Task: estimate the DFT-PBEsol result for monoclinic Cu$_{2}$GeSTe$_{2}$ (Cm, monoclinic).
Answer: average DOS within approximately ±0.4 eV of the Fermi level 0.301 states/eV per atom

Task: estimate the r2SCAN+SOC result for La replacing Sr (15-fold site) in monoclinic Ga$_{4}$Ir$_{2}$Sr$_{3}$ (C2/m, monoclinic) (site fraction 1/12) (remark: doubtful: it includes the strain energy of another functional's geometry).
Answer: ΔE$_{sub}$ -0.76 eV

Task: estimate the HSE12 result for the (100) surface plane of tetragonal NbW$_{8}$ (I4/mmm, tetragonal) (14.3 Å thick film).
Answer: calculated band-gap energy 0.00 eV

Task: estimate the DFT-PBEsol result for the (10$\bar{1}$0) surface plane of hexagonal CrGe (P6/mmm, hexagonal) (10.0 Å thick film).
Answer: work function φ 4.50 eV

Q: What does PET-OMat-S (machine-learned potential) give for Ag replacing Pt (site 1 of 4) in monoclinic La$_{3}$Pt$_{8}$Y (Cm, monoclinic) (site fraction 1/24)?
A: The ΔE$_{sub}$ is 1.46 eV.

Task: estimate the DFT (LDA) result for a neutral Cr vacancy in cubic CrH$_{6}$Rb$_{3}$ (Fm$\bar{3}$m, cubic) (40 atoms/cell).
Answer: calculated largest energy gap near the Fermi level 1.328 eV and calculated occupied-unoccupied gap 0.000 eV

Task: estimate the HISS result for the (100) surface plane of orthorhombic AlBTa (Cmcm, orthorhombic) (8.2 Å thick film).
Answer: average DOS within approximately ±0.2 eV of the Fermi level 0.521 states/eV per atom

Q: What does hybrid DFT (HSE06) give for the neutral O interstitial in orthorhombic Nb$_{2}$Ni$_{3}$Rh$_{3}$ (Pmmm, orthorhombic) (pure-element reservoirs, 32-atom supercell) (remark: doubtful: it includes the strain energy of another functional's geometry)?
A: The E$_{f}$ is 3.15 eV.

Q: What does PET-OMAD-S (machine-learned potential) give for Ag2SnGeSi2P6 (P1)?
A: The incompressibility is 81 GPa.

Task: estimate the r2SCAN+rVV10 result for monoclinic MoTe$_{8}$Ti$_{2}$Zr (P2/m, monoclinic) (remark: not the ground state).
Answer: net magnetic moment μ 0.20 μ_B/atom

Task: estimate the HSEsol result for the (001) surface of Rh5NiIn6 (P2/m) (6.8 Å film) (remark: doubtful: it includes the strain energy of another functional's geometry).
Answer: E$_{surf}$ 1.42 J m⁻²

Q: What does DFT (r2SCAN) give for the (110) surface plane of tetragonal N$_{4}$Nb$_{2}$TaTi (P4mm, tetragonal) (10.8 Å thick film)?
A: The average DOS within approximately ±0.2 eV of the Fermi level is 0.360 states/eV per atom.

Q: What does DFT-PBEsol give for the (11-20) surface of BaRh2Sb (R-3m) (9.0 Å film)?
A: The work function φ is 3.47 eV.

Q: What does DFT (r2SCAN) give for cubic MgO$_{4}$S (F$\bar{4}$3m, cubic)?
A: The median optical transition energy is 13.86 eV.

Q: What does DFT (r2SCAN) give for the (001) surface of AgAuCuSn (P21/m) (10.4 Å film)?
A: The average DOS within approximately ±0.2 eV of the Fermi level is 0.294 states/eV per atom.

Task: estimate the hybrid DFT (HSE06) result for the (11-20) surface of CoNiCu4 (P3m1) (5.0 Å film).
Answer: calculated band-gap energy 0.00 eV